Computed values

| crystal | case | method | remark | result |
|---|---|---|---|---|
| α-cristobalite SiO2(101) surface with 4.9 Si-H groups per nm² | reaction BuSH → SBu* + H* (by S-H scission, opening one of the surface's Si-O bonds; BuSH = butanethiol), 1.63 nm² periodic slab, gas held at 10 Pa | transition-state theory on optB88-vdW//r2SCAN+rVV10 | r2SCAN+rVV10 missed its lab check on sticking probabilities; with estimated vibrations | lg(k/s⁻¹) for the reaction starting from the adsorbed state, 250 °C -5.4 |
| bare (0001) face of ruthenium | reaction [C2H5O]* + Ru(chd)(CO)3 → [C2H5O]Ru(chd)(CO)2* + CO (Ru(chd)(CO)3 = tricarbonyl(1,3-cyclohexadiene)ruthenium) at a full inhibitor layer of ethanol (bound by EtOH → C2H5O* + ½ H2; 5.7 per nm²), 1.57 nm² periodic slab, gas held at 10 Pa | transition-state theory on optB88-vdW//r2SCAN+rVV10 | not checked against measurements; from a constrained structure, not a true saddle; the top may be a constrained point on the way into the layer; with estimated vibrations | lg(k/s⁻¹) for the reaction starting from the adsorbed state, 250 °C -13.8 |
| bare (110) face of tungsten | reaction [C2H3O2]* + MoF6 → F* + [C2H3O2]MoF5* at a full inhibitor layer of acetic acid (bound by AcOH → C2H3O2* + ½ H2; 7.4 per nm²), less one molecule per cell,, 1.48 nm² periodic slab, gas held at 10 Pa | transition-state theory on optB88-vdW//r2SCAN+rVV10 | not checked against measurements; each molecule is taken to wait as the bound ion; from a constrained structure, not a true saddle; its electronic state is in doubt; the adsorbed precursor is ionized, so this holds only at about one per cell; with estimated vibrations | lg(k/s⁻¹) for the reaction starting from the adsorbed state, 400 °C -11.2 |
| TiN (100), bare | reaction [C5H4N]* + Mo(NtBu)2(NMe2)2 → NMe2* + [C5H4N]Mo(NtBu)2(NMe2)* (Mo(NtBu)2(NMe2)2 = bis(tert-butylimido)bis(dimethylamido)molybdenum) at a full inhibitor layer of pyridine (bound by pyridine → C5H4N* + ½ H2; 4.5 per nm²), less one molecule per cell,, 1.78 nm² periodic slab, gas held at 10 Pa | transition-state theory on rev-vdW-DF2//r2SCAN+rVV10 | not checked against measurements; from a constrained structure, not a true saddle; with estimated vibrations | lg(k/s⁻¹) for the reaction starting from the adsorbed state, 250 °C -32.2 |
| OH-terminated amorphous HfO2 (6.7 OH nm⁻²) | reaction [C5H7O2]* + Hf(MeCp)2Me(OMe) → Me* + [C5H7O2]Hf(MeCp)2(OMe)* (Hf(MeCp)2Me(OMe) = methoxo(methyl)bis(methylcyclopentadienyl)hafnium) at a full inhibitor layer of acetylacetone (enol) (bound by Hacac + OH* → C5H7O2* + H2O; 3.3 per nm²), less one molecule per cell,, 1.19 nm² periodic slab, gas held at 10 Pa | transition-state theory on ωB97M-V//r2SCAN+rVV10 | not checked against measurements; one patch of a glass that a learned potential made; with estimated vibrations | lg(k/s⁻¹) for the reaction starting from the adsorbed state, 250 °C -13.2 |
| a-Si3N4 with 4.3 NH2/nm² and 4.3 NH/nm² | reaction [C6H4N3]* + Hf(NMe2)4 → NMe2* + [C6H4N3]Hf(NMe2)3 (Hf(NMe2)4 = tetrakis(dimethylamido)hafnium) at a full inhibitor layer of benzotriazole (bound by benzotriazole + NH2* → C6H4N3* + NH3; 3.4 per nm²), less one molecule per cell,, 1.16 nm² periodic slab, gas held at 10 Pa | transition-state theory on ωB97M-V//r2SCAN+rVV10 | not checked against measurements; from a constrained structure, not a true saddle; its edge-sharing tetrahedra may be unusually reactive; one patch of a glass that a learned potential made; the slab has a lower form; the top may be a constrained point on the way into the layer; with estimated vibrations | lg(k/s⁻¹) for the reaction starting from the adsorbed state, 250 °C -8.2 |
| amorphous Al2O3 with 7.2 OH per nm² | reaction [C5H9O2]* + MoCl5 → Cl* + [C5H9O2]MoCl4 at a full inhibitor layer of pivalic acid (bound by tBuCOOH + OH* → C5H9O2* + H2O; 3.6 per nm²), less one molecule per cell,, 1.11 nm² cell, gas at 10 Pa | transition-state theory on rev-vdW-DF2//r2SCAN+rVV10 | not checked against measurements; from a constrained structure, not a true saddle; one patch of a glass that a learned potential made; the slab has a lower form; with estimated vibrations | lg(k/s⁻¹) for the reaction starting from the adsorbed state, 400 °C 1.8 |